First-principles data

## Si adsorbate on a stepped Rh(211) slab, 1.4 Si atoms/nm², most stable site
BEEF-vdW on rescaled rev-vdW-DF2 geometries results
remark: the same calculation in rev-vdW-DF2 missed its lab check on pure metals
adsorption energy of Si referenced to solid Si, negative if exothermic: -2.01 eV